ordered MoS0.5Se0.5Te in Pm, #6, neutral Te vacancy (site 1 of 2), supercell size: 36 atoms; DSH; calculated maximum gap around the Fermi energy 0.851 eV; calculated energy gap between occupied and unoccupied states 0.851 eV
Sc4RhPd2Ga in R-3m, Al substituting for Ga, 1 in 4; r2SCAN; substitution energy 0.44 eV
PtPd4InGe in P4/mmm, Ag substituting for Pt, 1 in 4; optB88-vdW (remark: doubtful: it includes the strain energy of another functional's geometry); substitution energy 0.03 eV
Ni2SeTe2(010) surface in P-1, #2, slab thickness = 10.6 Å; PBEsol; vacuum work function 4.91 eV
ordered InP0.5Sb0.5 in P-1, #2; GAM; density of states within about 0.4 eV of the Fermi energy 0.309 states/eV per atom
ordered Mg0.4Zn0.6S(100) surface in I-4m2, #119, slab thickness = 5.8 Å; LDA; ionization potential (IP) 5.85 eV
SbSeCl, I atom occupying a Se lattice site in a sheet, 1 in every 10 substituted; HSE06 (remark: doubtful: it includes the strain energy of another functional's geometry); substitution energy 0.86 eV
Nb5MoSn2 in P-4m2, V substituting for Nb (site 1 of 2), 5% V; PBEsol; density of states within about 0.4 eV of the Fermi energy 1.002 states/eV per atom
ordered In0.25Al0.75As in I2_12_12_1, #24, neutral As vacancy (next to 3 Al and 1 In), supercell size: 32 atoms; HSE06 (remark: doubtful); total magnetic moment per cell 0.000 μ_B; maximum site-projected spin moment 0.000 μ_B
Y2CoNiB2N2 in P-4m2; r2SCAN+rVV10; density of states within about 0.4 eV of the Fermi energy 0.308 states/eV per atom
Fe2Ni(001) surface in Pnma, #62, slab thickness = 11.3 Å; PBEsol; density of states within about 0.2 eV of the Fermi energy 1.159 states/eV per atom; spin polarization ratio near the Fermi energy -41.38 %; maximum site-projected spin moment 2.870 μ_B
Ga4AlBN4Sb2 in Cm; r2SCAN+SOC; mean atomic volume 14.6 Å3/atom
In2Ga4As5Sb in C2; HISS+SOC; calculated maximum gap around the Fermi energy 0.911 eV; calculated energy gap between occupied and unoccupied states 0.911 eV
Y6P2As3Sb in C2/m, #12; r2SCAN; density 5.223 g cm⁻³; ⟨d_NN⟩ 2.862 Å; lattice parameter a 18.00 Å; lattice constant b 4.126 Å; c-axis length 8.282 Å; lattice angle β of the conventional cell 103.2 deg
RbLi2BiCl6 in R-3, (11-20) surface, 9.9 Å film; HSE06; ionization potential (IP) 7.78 eV
ordered In0.5Al0.5P0.5As0.5(100) surface in Pmn2_1, #31, slab thickness = 4.1 Å; HSE06@PBE; EA 3.44 eV